{"formula": "AuCaSb", "sg": "P6_3/mmc", "xc": "r²SCAN+rVV10", "shear modulus μ [GPa]": 29, "Young modulus [GPa]": 75}